DFT results

Within r2SCAN+rVV10, wurtzite AlN with 33.3% Lu on the cation sublattice (Al₃₂Lu₁₆N₄₈ SQS (one configuration), (0001) film strained biaxially by -1%, homogeneous +P to -P or reverse switching through the layered hexagonal structure) is found to have a mean travel of the anions relative to the cations of 1.163 Å and an effective charge of an anion over its travel of -2.97 e.

Within r2SCAN+rVV10, polar orthorhombic (Pca21) ZrO2 with Y on 6.25% of the cation sites, Ti on 3.12% of the cation sites and compensating vacancies on 1.56% of the O sites (stress-free, one quasi-random Zr29Y2TiO63 cell, uniform polarization reversal through the tetragonal structure) is found to have a mean travel of the anions relative to the cations of 0.527 Å and an effective charge of an anion over its travel of -1.97 e.

Within r2SCAN+rVV10, Al-doped, O-deficient Pca2_1 Hf₀.₅Zr₀.₅O₂ with Al on 6.25% of cation sites and O vacancies on 1.56% (charge-compensating) plus 1.56% (uncompensated) of the O sites (σ = 0, Hf₁₅Zr₁₅Al₂O₆₂ SQS (one configuration), homogeneous P reversal through P4_2/nmc) (remark: the tetragonal structure is distorted) is found to have a mean travel of the anions relative to the cations of 0.503 Å and an effective charge of an anion over its travel of -2.11 e.

Within r2SCAN+rVV10, Pca2₁ Hf₀.₅Zr₀.₅O₂ with 6.25% Ce on the cation sites ((001) film, 0% biaxial strain, Hf₁₅Zr₁₅Ce₂O₆₄ SQS cell, homogeneous polarization switching via the tetragonal phase) is found to have a mean travel of the anions relative to the cations of 0.557 Å and an effective charge of an anion over its travel of -1.95 e.

polar orthorhombic (Pca21) HfO2 with La on 3.12% of the cation sites and Nb on 3.12% of the cation sites (stress-free, one quasi-random Hf30LaNbO64 cell, uniform polarization reversal through the tetragonal structure) was studied in r2SCAN+rVV10, where its mean travel of the anions relative to the cations equals 0.571 Å and its effective charge of an anion over its travel equals -1.95 e.

Within r2SCAN+rVV10, Ca/V co-substituted wurtzite AlN with cation-site fractions of 4.17% Ca and 2.08% V (fully relaxed, one Al₄₅Ca₂VN₄₈ SQS, uniform switching through the layered hexagonal (P6_3/mmc) structure) is found to have a mean travel of the anions relative to the cations of 1.174 Å and an effective charge of an anion over its travel of -2.98 e.

Within r2SCAN+rVV10, cation-codoped polar orthorhombic ZrO₂ containing Gd (6.25% of cation sites) and Nb (6.25% of cation sites) (no applied stress, one quasirandom Zr₂₈Gd₂Nb₂O₆₄ supercell, single-domain homogeneous reversal, Pbcm-mediated, O crossing from one side of the cation planes to the other) is found to have a mean travel of the anions relative to the cations of 0.702 Å and an effective charge of an anion over its travel of -2.02 e.

polar orthorhombic (Pca21) Hf0.5Zr0.5O2 with Al on 12.5% of the cation sites, Ge on 6.25% of the cation sites and compensating vacancies on 3.12% of the O sites (stress-free, one quasi-random Hf13Zr13Al4Ge2O62 cell, uniform polarization reversal with the polar and spacer layers swapping roles) was studied in r2SCAN+rVV10 (remark: the polar phase is strongly distorted), where its mean travel of the anions relative to the cations equals 0.387 Å and its effective charge of an anion over its travel equals -1.93 e.